Computed values

one Ca atom on free-standing graphene with a four-atom hole (one C and its three neighbours) whose 6 rim atoms each carry one H / r²SCAN+rVV10 (remark: this method missed its lab check) / depth of the deepest binding site below the free-atom energy (positive if bound) 2.52 eV / energy of the transition state for crossing the sheet, with the free atom as zero -2.03 eV / formation energy at the most stable site, referenced to bulk Ca -0.29 eV / energy change on moving one Ca atom from the bulk to the transition state for crossing the sheet 0.21 eV / energy relative to an adatom on the pristine sheet at its deepest site -1.33 eV / saddle-point energy for permeation through the sheet, relative to an adatom on the pristine sheet -0.83 eV
the reaction NH3* + F* → NH2* + HF* on Mo(321) / RPBE//rev-vdW-DF2 / activation barrier with respect to the separately adsorbed reactants 1.17 eV
initially bare Cu(111), after adsorbing 6.1 N per nm², 0.66 nm² cell / RPBE//r²SCAN+rVV10 (remark: a rebuilt layer, which a real surface needn't reach; r2SCAN+rVV10 missed its lab check on level shifts) / WF 4.60 eV / ΔWF vs. unmodified surface -0.06 eV
MoNiP₈ [P3̄1c], r2SCAN structure / LAK / (ρ₀λ)_a, constant mean free path 182 ×10⁻¹⁶ Ω m² / ρ₀λ product along c (constant mean free path approximation) 82.7 ×10⁻¹⁶ Ω m² / ρ·λ (constant-MFP model, with ρ taken as 3/Tr σ) 130 ×10⁻¹⁶ Ω m²